[r²SCAN+rVV10] K4PdP2Cl2 in Ima2: net spin moment = 0.00 μ_B/atom
[r2SCAN meta-GGA] ScCoSi3 in Cmmm, #65: net spin moment = 0.00 μ_B/atom
[r2SCAN meta-GGA] L12 YPd3 in Pm-3m: net spin moment = 0.00 μ_B/atom
[HSE06 hybrid DFT] TlIrS2 in R-3m: calculated minimum direct energy gap = 1.33 eV